Pt8Cu (I4/mmm); AM05 (remark: doubtful: it includes the strain energy of another functional's geometry); formation energy per atom: 0.0 eV per atom
scheelite-type ReRbO₄, (100) plane strained biaxially by +2%; PET-MAD-S 1.6 (machine-learned potential); strain energy: 1.236 meV atom⁻¹; average in-plane stress (σ_xx + σ_yy)/2 (tensile > 0): 0.535 GPa
Sc₅SbBi₄ (Immm, orthorhombic); PET-OMat-S (machine-learned potential); arithmetic mean of the Voigt and Reuss shear moduli: 27.01 GPa; Hill-averaged Young's modulus: 70.11 GPa; Voigt-Reuss-Hill Poisson ratio ν_VRH: 0.298; longitudinal wave velocity of the polycrystalline aggregate: 3.600 km s⁻¹; polycrystalline transverse sound velocity: 1.932 km s⁻¹; θ_D from elastic constants: 213.8 K
Ga₂InBAs₄ (R3m, rhombohedral); GGA-PBEsol; theoretical VBM–CBM gap: 0.0 eV
ordered PtS₀.₂Se₀.₈Te (P3m1, trigonal), (0001) plane strained biaxially by +1%; HSE12; DOS near E_F (about ±0.4 eV): 0.278 states/eV per atom
BiZnPd₅ (P4/mmm, tetragonal); MS0; DOS near E_F (about ±0.2 eV): 0.542 states/eV per atom
NiBaF₆ (R3̄m, rhombohedral), (0001) plane strained biaxially by +1.5%; LDA; average volume per atom: 13 Å³/atom
Ir5CoAl4 (P4/mmm), -1% biaxial strain in the (001) plane; GGA-PBEsol; strain energy: 2.275 meV atom⁻¹; average in-plane stress (σ_xx + σ_yy)/2 (tensile > 0): -2.812 GPa